Simulation summary

DFT-PBEsol predicts that the (100) surface of YbCr2Si2 in I4/mmm (7.4 Å film) (remark: doubtful) has an E_surf of 2.10 J/m².
DFT-r2SCAN gives I1 K2 O6 Y1 (110) in Fm-3m (11.6 Å film) an E_surf of 1.30 J/m².
PET-OMat-S (machine-learned potential) predicts that Co3 Ga2 (110) in P4/mmm (4.0 Å film) has an E_surf of 1.51 J/m².
PET-OMat-S (machine-learned potential) predicts that Ni1 Pd2 Sn4 (11-20) in R-3m (10.5 Å film) has an E_surf of 0.73 J/m².
HSEsol gives the (101) surface of W4Rh5Zn in P4/mmm (10.9 Å film) (remark: doubtful: it includes the strain energy of another functional's geometry) an E_surf of 3.32 J/m².
r2SCAN+D3(BJ)-ATM predicts that O1 Sr1 Y1 (110) in C2/m (7.8 Å film) (remark: doubtful: the cells may differ in a second way, such as a distortion that only some of them made, so their differences needn't come from the stated change) has an E_surf of 0.71 J/m².
DFT-r2SCAN predicts that Al2 In1 (11-20) in P-3m1 (6.0 Å film) has an E_surf of 0.53 J/m².
DFT-PBEsol predicts that Be1 Se4 Zn3 (100) in I-42m (8.3 Å film) has an E_surf of 1.15 J/m².
DFT-r2SCAN predicts that Ag1 Cd1 In1 S3 (010) in Cm (4.1 Å film) has an E_surf of 0.36 J/m².
DFT-PBEsol gives Au2 Ba5 Sr2 (11-20) in P-3m1 (6.7 Å film) an E_surf of 0.44 J/m².
DFT-r2SCAN gives Pd3 Ta1 (10-11) in P63/mmc (13.2 Å film) an E_surf of 2.14 J/m².
DFT-r2SCAN gives Cu2 Pt1 (001) in I41/amd (22.3 Å film) an E_surf of 1.88 J/m².
DFT-PBEsol gives Ag4 Pt7 (001) in C2/m (6.7 Å film) an E_surf of 1.84 J/m².
DFT (LDA) gives the (11-20) surface of Hf2AsP in P63/mmc (9.2 Å film) (remark: doubtful: it includes the strain energy of another functional's geometry) an E_surf of 2.10 J/m².
HISS predicts that Mg1 Nb2 Rh3 (110) in P4/mmm (4.1 Å film) (remark: doubtful: it includes the strain energy of another functional's geometry) has an E_surf of 2.00 J/m².
r2SCAN+SOC gives Ag1 Ca1 Ge2 (001) in Pnma (11.1 Å film) (remark: doubtful: it includes the strain energy of another functional's geometry) an E_surf of 0.46 J/m².
DFT-PBEsol predicts that the (100) surface of Sc2Se in Pnma (7.2 Å film) has an E_surf of 1.02 J/m².
DFT-PBEsol gives Lu1 O3 Y1 (11-20) in R3c (11.4 Å film) an E_surf of 1.38 J/m².
r2SCAN+rVV10 gives Bi2 Ni1 Pt1 (11-20) in P-3m1 (8.5 Å film) an E_surf of 0.98 J/m².
r2SCAN+SOC gives Ag1 Hg1 Rb1 Te2 (100) in C2/m (13.7 Å film) (remark: doubtful: it includes the strain energy of another functional's geometry) an E_surf of 0.16 J/m².
DFT-r2SCAN predicts that Cl6 Cs1 V1 (110) in F-43m (10.6 Å film) has an E_surf of 0.06 J/m².
r2SCAN+rVV10 predicts that Ag1 Ir2 Mg6 (0001) in P-3m1 (8.5 Å film) (remark: doubtful: it includes the strain energy of another functional's geometry) has an E_surf of 1.25 J/m².
DFT-r2SCAN predicts that Al3 As3 In1 Sb1 (010) in Cm (10.4 Å film) has an E_surf of 0.69 J/m².
DFT-PBEsol gives the (001) surface of Ni8Te in I4/mmm (3.6 Å film) an E_surf of 1.99 J/m².
DFT-PBEsol predicts that the (100) surface of GdCu2Ge2 in I4/mmm (4.0 Å film) has an E_surf of 1.47 J/m².
DFT (LDA) gives Bi1 Ga1 Se3 (110) in P21/m (13.9 Å film) (remark: doubtful: it includes the strain energy of another functional's geometry) an E_surf of 0.40 J/m².
PET-OMat-S (machine-learned potential) predicts that Cu1 Ni1 (001) in I41/amd (8.7 Å film) has an E_surf of 2.08 J/m².
DFT-HSE06 predicts that Ag2 Cu5 (101) in I4/mmm (8.2 Å film) (remark: doubtful: it includes the strain energy of another functional's geometry) has an E_surf of 1.26 J/m².
DFT-r2SCAN predicts that Co1 Fe1 Ni3 (110) in I4mm (3.5 Å film) has an E_surf of 2.45 J/m².
PET-OMat-S (machine-learned potential) predicts that the (111) surface of UN2 in Fm-3m (18.1 Å film) has an E_surf of 0.99 J/m².
PET-OMAD-S (machine-learned potential) predicts that the (100) surface of MgMo2Si2 in P4/mbm (9.9 Å film) has an E_surf of 2.50 J/m².
MACE-MPA-0 (machine-learned potential) predicts that Gd2S3-type Sc2O3 (100) (5.6 Å film) has an E_surf of 0.74 J/m².